Simulation summary

| Formula | Space group | Functional | G_VRH [GPa] | Young's modulus E in the Hill approximation [GPa] | ω_max(Γ) of the simulation cell [cm^-1] | ΔE_mix vs. P63/mmc VRu3 and P63/mmc MoRu3 [meV/atom] | ν (Hill average) | v_L (polycrystal) [km/s] |
|---|---|---|---|---|---|---|---|---|
| VMo3Ru12 | #44 | PET-OMAD-S (machine-learned potential) | 136.6 | 354.5 | 255.0 | 1.671 | 0.298 | 6.335 |